Al2Si (P4/nmm) / PET-OMAD-S (machine-learned potential) / ΔH_f: 0.11 eV atom⁻¹
cubic Ag₃Pd (Pm3̄m, No. 221) / vdW-DF3-opt1 / ΔH_f: -0.06 eV atom⁻¹